Computed values

DD-RSH-CAM predicts that a Mn_Zn center in ordered Mg0.5Zn0.5O (space group I-42d, tetragonal) (+0.75% biaxial strain in the (001) plane, 1/8 doping) has a computed gap between the highest occupied and lowest unoccupied levels of 4.478 eV, a total spin moment per cell of 5 μB and a maximum local spin moment of 4.607 μB.
r2SCAN predicts that VMn2Al5 intermetallic (space group I4/mmm, tetragonal) (remark: doubtful: it includes the strain energy of another functional's geometry) has a formation energy from the elements of -0.30 eV per atom.
r2SCAN gives the (100) surface of zirconium nickel germanide (Zr4NiGe) (space group I422, tetragonal) (slab thickness = 9.7 Å) an E_vac − EF of 2.96 eV.
r2SCAN+SOC predicts that the (110) surface of RbUAuSe3 (space group Cmcm) (7.9 Å film) has a magnetic moment per atom of 0.32 μ_B/atom.
r2SCAN predicts that an In_Ge center (site 1 of 2) in Al2Ge2O7 (space group P21/m, monoclinic) (on 1 of 8 sublattice sites) has a total spin moment per cell of 1 μB and a maximum local spin moment of 0.433 μB.
r2SCAN+rVV10 predicts that a 2D sheet of niobium vanadium telluride (NbV3Te8) (space group R-3m, rhombohedral) (1 layer thick) has a formation energy from the elements of -0.37 eV per atom.
r2SCAN predicts that a thin film exposing the (10-10) face of VAl5 intermetallic (film thickness ca. 13 Å, Miller–Bravais indices {11-20} in the hexagonal parent, Tl substitution at the outermost Al positions) (remark: doubtful) has an E_vac − EF of 3.88 eV.
r2SCAN+SOC predicts that yttrium scandium nitride (Y2ScN3) (space group Immm, orthorhombic) has a harmonic average of the effective mass of holes over crystal directions of 0.396 m₀.
PET-OMat-S (machine-learned potential) predicts that a neutral V_Se center (site 2 of 4) in Pt5SSe4Te5 (space group P3m1, trigonal) (45 atoms per supercell, pure elements as reference) (remark: doubtful: it includes the strain energy of another functional's geometry) has a defect formation enthalpy ΔHf of 1.34 eV.
OFR2 predicts that the (110) surface of AuCu intermetallic (space group Pm-3m, cubic) (slab thickness = 10.8 Å) has an E_vac − EF of 4.86 eV.
PBEsol predicts that the (110) surface of CoNi3 intermetallic (space group P4/mmm, tetragonal) (slab thickness = 5.2 Å) has an E_vac − EF of 4.99 eV.
PBEsol+DMFT gives the (10-11) surface of Ti2Ta intermetallic (space group P6/mmm, hexagonal) (slab thickness = 4.5 Å) (remark: doubtful: the cells may differ in a second way, such as a distortion that only some of them made, so their differences needn't come from the stated change) a largest screened d-shell local moment in the paramagnetic phase of 0.338 μB.
LDA gives Zr3PAs (space group Cmcm) (remark: doubtful: it includes the strain energy of another functional's geometry) a formation energy from the elements of -1.05 eV per atom.
r2SCAN-L gives a neutral Al-on-Ni antisite in Zr2NiAu3Al2 (space group P3m1) (32-atom cell, from the pure elements) (remark: doubtful: it includes the strain energy of another functional's geometry) a defect formation enthalpy ΔHf of 0.83 eV.
r2SCANh gives a Nb_Y center in orthorhombic perovskite ScYO3 (with 12.5% niobium) a computed maximum bandgap in the neighbourhood of the Fermi energy of 3.263 eV, a computed gap between the highest occupied and lowest unoccupied levels of 2.028 eV, a total spin moment per cell of 2 μB and a maximum local spin moment of 1.204 μB. When ScYO3 (amorphous) is measured, the band gap is 6.0 eV (film).
HSE06 predicts that Al2Cs2P2S (space group C2/m, monoclinic) has a length of lattice vector a of 13.12 Å, a b-axis length of 3.979 Å and a lattice parameter c of 8.755 Å.